Simulation summary

According to GGA-PBE, orthorhombic In₃Au₃Hf₂ (space group Amm2, #38) has a density of states N(E) averaged over approximately E_F ± 0.2 eV of 0.496 states/eV per atom.
According to LDA, Pt2Ge (space group P63/mmc) has a density of states N(E) averaged over approximately E_F ± 0.2 eV of 0.541 states/eV per atom.